Simulation summary

W₃MoSe₆S₂ (P3m1); r²SCAN (remark: signs depend on the cell's orientation); second-order nonlinear coefficient d22 -13.6 pm/V; second-order nonlinear coefficient d33 -1.12 pm/V; second-order nonlinear coefficient d31 -0.24 pm/V
rubidium iron sulfide (RbFeS₂) (Immm); r²SCAN+rVV10 (remark: has imaginary modes); largest imaginary phonon frequency -13 cm⁻¹; phonon cutoff frequency 409 cm⁻¹; frequency of the uppermost LO branch as q → 0 402 cm⁻¹
calcium chromium oxide (Ca₂Cr₂O₇) (C2/m); r²SCAN+U; gravimetric heat capacity at constant volume (298 K) 0.708 kJ/(kg K)
strontium copper rhodium oxide (Sr₂CuRhO₅) (Cmc2₁); r²SCAN; vibrational free energy F_vib at T = 50 K 55 meV/atom; vibrational free energy F_vib at T = 100 K 53 meV/atom; vibrational free energy F_vib at T = 200 K 42 meV/atom; vibrational free energy F_vib at T = 298 K 22 meV/atom; vibrational free energy F_vib at T = 600 K -77 meV/atom; vibrational free energy F_vib at T = 1000 K -264 meV/atom
zinc germanium arsenide (P4̄m2); r²SCAN; vibrational free energy F_vib at T = 50 K 32 meV/atom; vibrational free energy F_vib at T = 100 K 28 meV/atom; vibrational free energy F_vib at T = 200 K 10 meV/atom; vibrational free energy F_vib at T = 298 K -20 meV/atom; vibrational free energy F_vib at T = 600 K -152 meV/atom; vibrational free energy F_vib at T = 1000 K -388 meV/atom
barium strontium fluoride (BaSr₂F₇) (C2/m); r²SCAN (remark: has imaginary modes); largest imaginary phonon frequency -30 cm⁻¹; phonon cutoff frequency 375 cm⁻¹; frequency of the uppermost LO branch as q → 0 375 cm⁻¹
gold indium sulfide (AuIn₅S₈) (F4̄3m); r²SCAN+SOC (remark: The undoped crystal's own electrons and holes change the coefficient by 10 μV/K or more up to 10²⁰ per cm³ at 300 K, up to 10²⁰ at 600 K and up to 10²¹ at 900 K, and the second set's often at heavier doping and lower temperature too. Those values, of which some even have their sign reversed, hang on the gap, and on giving electrons and holes the same relaxation time. r2SCAN usually makes a gap too narrow. HSE06 gives these bands a gap of 0.56 eV); intrinsic charge-carrier density (ni, 300 K) 2.5e+18 cm^-3; intrinsic charge-carrier density (ni, 600 K) 1.4e+19 cm^-3; intrinsic charge-carrier density (ni, 900 K) 3.2e+19 cm^-3
magnesium indium titanium oxide (MgIn₂TiO₆) (R3); r²SCAN; root-mean-square displacement of oxygen along the c axis at 298 K 0.078 Å; rms vibrational amplitude of oxygen in a direction perpendicular to c at 298 K 0.072 Å
NaVO₂F₂ (P2₁); r²SCAN; average vibrational frequency of the sodium atoms 191 cm⁻¹; average vibrational frequency of the vanadium atoms 374 cm⁻¹; average vibrational frequency of the oxygen atoms 442 cm⁻¹; average vibrational frequency of the fluorine atoms 299 cm⁻¹
Rb2CoO3 (Cmce); r²SCAN+U and HSE06; static εr 8.0
FeAlO(PO₄) (P2₁/c); r²SCAN+U; Δa/a0 in percent at a ΔV/V0 of 1% 0.24; percentage b-axis strain at 1% volumetric strain 0.37; % change in c per 1% change in cell volume 0.41
calcium titanium oxide (Ca₂TiO₄) (I4/mmm), valence-band holes; HSE06+SOC; Seebeck coefficient at 300 K and a carrier concentration of 1e+18 cm⁻³ 621 uV/K; Seebeck coefficient at 300 K and a carrier concentration of 1e+19 cm⁻³ 424 uV/K; Seebeck coefficient at 300 K and a carrier concentration of 1e+20 cm⁻³ 233 uV/K; Seebeck coefficient at 300 K and a carrier concentration of 1e+21 cm⁻³ 84 uV/K
GaGeTe (R-3m); HSE06+SOC; intrinsic charge-carrier density (ni, 600 K) 1.2e+16 cm^-3; intrinsic charge-carrier density (ni, 900 K) 3.2e+17 cm^-3
yttrium magnesium scandium sulfide (YMgScS₄) (Imma), valence-band holes; r²SCAN+SOC; highest power factor normalised by the relaxation time at 300 K 12 ×10¹⁰ W/(m K² s); highest power factor normalised by the relaxation time at 600 K 35 ×10¹⁰ W/(m K² s); highest power factor normalised by the relaxation time at 900 K 50 ×10¹⁰ W/(m K² s)
fluorite plutonium dioxide; r²SCAN and HSE06; static εr 17.9
strontium tin selenide (Sr₅SnSe₆) (C2/m); r²SCAN+rVV10 and r²SCAN; wavenumber of the most intense infrared band 149 cm⁻¹; IIR of the strongest band 458 km/mol; summed IR intensity ΣI_IR 2837 km/mol; highest polar LO phonon frequency 202 cm⁻¹
indium gallium oxide (InGaO₃) (R3̄), valence-band holes; HSE06+SOC; highest power factor normalised by the relaxation time at 300 K 32 ×10¹⁰ W/(m K² s); highest power factor normalised by the relaxation time at 600 K 48 ×10¹⁰ W/(m K² s); highest power factor normalised by the relaxation time at 900 K 53 ×10¹⁰ W/(m K² s)
CsLi2BS3 (Pnma); HSE; high-frequency dielectric constant 3.37; n 1.83; birefringence 0.107; sub-bandgap reflectance 0.087; αe 17.0 Å³ per formula unit
zirconium tantalum carbide (ZrTaC₂) (R3̄m); PBEsol+SOC; plasma frequency along the a axis 5.9 eV; Drude plasma energy ħω_p in the c direction 6.3 eV
Sr₂MgTeO₆ (C2/m), valence-band holes; r²SCAN+SOC; Seebeck coefficient at 600 K and a carrier concentration of 1e+18 cm⁻³ 796 uV/K; Seebeck coefficient at 600 K and a carrier concentration of 1e+19 cm⁻³ 598 uV/K; Seebeck coefficient at 600 K and a carrier concentration of 1e+20 cm⁻³ 400 uV/K; Seebeck coefficient at 600 K and a carrier concentration of 1e+21 cm⁻³ 207 uV/K
cesium yttrium cadmium telluride (CsYCdTe₃) (Cmcm), at T = 300 K; r²SCAN+rVV10; cutoff frequency for 50% of the phonon heat transport 33 cm⁻¹; cutoff frequency for 90% of the phonon heat transport 105 cm⁻¹
Sr₆YSc(BO₃)₆ (R3̄); HSE; high-frequency dielectric constant 2.97; n 1.72; birefringence 0.028; sub-bandgap reflectance 0.070; αe 38.0 Å³ per formula unit
dysprosium tungsten boride (DyWB₄) (Pbam); r²SCAN; B rms displacement from equilibrium along a, ⟨u_a²⟩^(1/2), at 298 K 0.058 Å; b-axis RMS displacement of B at 298 K 0.058 Å; root-mean-square displacement of boron along the c axis at 298 K 0.062 Å
zinc manganese fluoride (ZnMnF₆) (R3̄), at T = 300 K; r²SCAN+U; phonon thermal conductivity along the a axis 4.8 W/m-K; κL,b 4.8 W/m-K; lattice thermal conductivity along the c axis 6.5 W/m-K